First-principles data

formula & symmetry & method & calculated density [g/cm³] & cohesive energy E_c [eV/atom] \\
\hline
YCuS2 & P3m1 & r²SCAN & 4.45 & 5.07 \\